crystal & symmetry & functional & result \\
\hline
tetragonal SrNbWO$_6$ & P4/nmm & PET-MAD, harmonic, on a structure that the potential relaxed and DFT didn't & minimum optical mode frequency at Γ from a machine-learning force field (MLFF, imaginary modes negative) 47 cm-1; maximum phonon frequency at Γ from a machine-learned interatomic potential (no NAC) 852 cm-1; lowest phonon frequency at cell-doubling wavevectors from a machine-learning potential (negative if imaginary) 40 cm-1; imaginary soft-mode frequency from an ML potential (most negative value, 0 if none) 0 cm-1; upper limit of the phonon spectrum predicted by an ML potential 852 cm-1; MLIP-predicted mean phonon wavenumber 319 cm-1 \\
triclinic Mg$_3$O$_2$(TeO$_3$) & P$\bar{1}$ & r2SCAN+rVV10 & enthalpy of formation -2.3 eV/atom \\
triclinic Ba$_2$PdMoTe$_4$ & P$\bar{1}$ & r2SCAN meta-GGA & average volume per atom 34 A^3/atom \\
triclinic AlWO$_5$ & P$\bar{1}$ & r2SCAN+rVV10 & enthalpy of formation -2.5 eV/atom \\
monoclinic TiRuTeO$_7$ & P2$_1$/c & r2SCAN meta-GGA & net spin moment 0.0 Bohr magnetons per atom \\
hexagonal ThMn$_3$Ni$_2$ & P6/mmm & r2SCAN meta-GGA & enthalpy of formation -0.2 eV/atom \\
CuNiO2 & I41/amd & r2SCAN+U & net spin moment 0.0 Bohr magnetons per atom \\
ZnTiN2 & I-42d & r2SCAN meta-GGA & average volume per atom 12 A^3/atom \\